First-principles data

Task: estimate the LDA result for the (110) surface of Ni4AgAl5 (P4/mmm) (6.1 Å film).
Answer: work function 4.82 eV

Task: estimate the PBEsol result for IrO₁₂RuSr₈ (R3̄).
Answer: largest atomic spin magnetic moment 1.224 Bohr magnetons and enthalpy of mixing ΔH_mix from the R3̄c end members Sr₄IrO₆ and Sr₄RuO₆ -3.555 meV atom⁻¹

Task: estimate the LDA result for a freestanding sheet of BrI₃Mg₂ (Pm) (3 layers).
Answer: cleavage energy 0.17 J/m2

Task: estimate the PBEsol result for the (110) surface of AcOH (F-43m) (10.3 Å film).
Answer: electron affinity (EA) 0.94 eV

Task: estimate the r2SCAN+SOC result for the (010) face of AlGaSSe₂ (Cc) (23.0 Å film) (remark: doubtful: it includes the strain energy of another functional's geometry).
Answer: surface formation energy 0.38 J/m2

Q: What does PET-MAD-S 1.6 (machine-learned potential) give for AlV₅ (Cmmm)?
A: The bulk modulus B_0 is 153 GPa.

Task: estimate the PBEsol result for Ge₈MoTaW₂ (Pm).
Answer: near-Fermi-level density of states (DOS, window half-width ≈ 0.4 eV) 0.315 states/eV per atom

Q: What does HISS give for a neutral bismuth monovacancy (V_Bi) in BiMgPt₆ (P4/mmm) (32-atom cell)?
A: The near-Fermi-level density of states (DOS, window half-width ≈ 0.4 eV) is 0.525 states/eV per atom.

Q: What does HSE06@PBE give for CdS₃Zn₂ (Cmc2₁)?
A: The computed lowest direct band-gap energy E_dir is 2.841 eV.

Q: What does r²SCAN give for the (100) face of AuI₇Pb₂ (P1̄) (12.9 Å film)?
A: The surface formation energy is 0.10 J/m2.

Task: estimate the PBEsol result for a neutral aluminum monovacancy (V_Al) in Al₂BaGe₂La (P3̄m1) (54-atom cell, from the pure elements).
Answer: defect formation enthalpy ΔH_f 0.64 eV

Task: estimate the SOGGA result for Au₂Mg₄Pd (R3̄m).
Answer: cell volume per atom 18.2 Å^3/atom

Q: What does N12 give for a neutral interstitial oxygen atom (Oᵢ) in GaI₄Y (C2/m) (36-atom cell, from the pure elements) (remark: doubtful: it includes the strain energy of another functional's geometry)?
A: The defect formation enthalpy ΔH_f is -1.78 eV.

Q: What does r²SCAN give for a scandium atom occupying a hafnium lattice site (Sc_Hf) in Ba₂HfLaO₆ (C2/m) (1 in 4)?
A: The ΔE_sub is 3.34 eV.

Q: What does PBEsol give for the (100) face of Hg₃Se₄Zn (I4̄2m) (15.0 Å film)?
A: The surface formation energy is 0.46 J/m2.

Task: estimate the rev-vdW-DF2 result for HfInIr₂ (I4/mmm).
Answer: near-Fermi-level density of states (DOS, window half-width ≈ 0.2 eV) 0.227 states/eV per atom and mean magnitude of the group velocity on the Fermi surface 8.670 10⁵ m/s

Task: estimate the PBEsol result for Mo₃W₅ (R32).
Answer: cell volume per atom 15.8 Å^3/atom

Q: What does r²SCAN give for neutral interstitial aluminum (Alᵢ) in AlGaPt₂Sr₂ (C2/c) (24-atom cell, from the pure elements)?
A: The defect formation enthalpy ΔH_f is 1.64 eV.

Q: What does r2SCAN+D3(BJ)-ATM give for the (001) face of O₂RbSb (C2/c) (9.3 Å film)?
A: The computed band-gap energy is 2.48 eV.

Task: estimate the r²SCAN result for the (001) face of Ga₆Ir₄Y (I4̄2m) (9.2 Å film).
Answer: near-Fermi-level density of states (DOS, window half-width ≈ 0.2 eV) 0.497 states/eV per atom

Q: What does GW (G0W0 from r2SCAN) give for the (010) face of Ba₂Si (Pnma) (10.5 Å film)?
A: The computed band-gap energy is 0.46 eV.

Q: What does r²SCAN give for a bismuth atom occupying a tin lattice site (Bi_Sn) (site 4 of 6) in GeSiSn₂ (Pm) (1 in 12)?
A: The unit-cell parameter a is 7.497 Å, the unit-cell edge length b is 4.315 Å, the lattice constant c is 10.54 Å, the ⟨d_NN⟩ (dopant site, 4-fold coordination) is 2.835 Å and the lattice volume change on a per-atom basis is 1.600 %.

Task: estimate the r²SCAN result for AuLaS₂ (Pmma) (remark: doubtful: the gap is so narrow that the bands may be inverted).
Answer: hole eff. mass (directional harmonic avg.) 0.524 m_e

Q: What does r2SCAN+D3(BJ) give for the (010) surface of Ba2IrO3 (Immm) (8.0 Å film)?
A: The work function is 2.27 eV.